DFT results

RPBE predicts that a MgNiInRhO6(0001) slab (space group R3) (slab: large) has an adsorption energy of atomic oxygen at the GGA-RPBE level of 3.11 eV, a *OOH adsorption energy ΔE from RPBE of 3.63 eV and a RPBE-calculated ΔE_ads(O) − ΔE_ads(OOH) of -0.52 eV. RPBE predicts that a 1T-tantalum diselenide(0001) slab (slab: large) has an adsorption energy of atomic oxygen at the GGA-RPBE level of 3.04 eV, a *OOH adsorption energy ΔE from RPBE of 4.94 eV and a RPBE-calculated ΔE_ads(O) − ΔE_ads(OOH) of -1.90 eV. RPBE predicts that a Cu5O3(0001) slab (space group P-3m1) (slab: large) (remark: relaxed again to a c axis 7% longer than its try's) has an adsorption energy of atomic oxygen at the GGA-RPBE level of 2.53 eV, a *OH adsorption energy ΔE from RPBE of 1.21 eV and a RPBE-calculated ΔE_ads(O) − ΔE_ads(OH) of 1.32 eV. RPBE gives an AuCu3-type YPd3(111) slab an adsorption energy of atomic oxygen at the GGA-RPBE level of 0.43 eV. RPBE gives a FeCo2Ni2(105) slab (space group I4/mmm) an adsorption energy of atomic oxygen at the GGA-RPBE level of -0.29 eV. RPBE gives a HfTa2N2Se2(0001) slab (space group P-3m1) (slab: large) an adsorption energy of atomic oxygen at the GGA-RPBE level of 3.24 eV. RPBE predicts that a Li2Co5O10(001) slab (space group C2/m) (remark: relaxed again to a volume 10% larger than its try's) has an adsorption energy of atomic oxygen at the GGA-RPBE level of 3.40 eV. RPBE predicts that a Ru5Rh7(0001) slab (space group P3m1) has an adsorption energy of atomic oxygen at the GGA-RPBE level of 0.62 eV, an adsorption energy of atomic nitrogen at the GGA-RPBE level of -0.05 eV and a DFT-RPBE ΔΔE_ads(N − O) of -0.67 eV.